Calculated properties

Within r²SCAN on r²SCAN+rVV10 geometries, an S atom (in SH; bonded to H, and to Zn of the surface; accepting 2 H bonds from O, donating an H bond to O) of reacted H2S (split into SH (on Zn) and H (on O)) on amorphous InGaZnO$_4$ with 6.9 OH groups/nm² (surface coverage 0.86 nm⁻²) (remark: one small patch, and a learned potential made the glass; the surface is metastable, as it has a lower form; other products may be lower) is found to have a Bader charge on S in the ground state of -0.52 e, a final-state partial charge on S from Bader analysis, including the charge of the core hole of -0.32 e and an increase in the adsorbate's Bader electron population with the core hole (an overestimate of the charge transfer) of 0.38.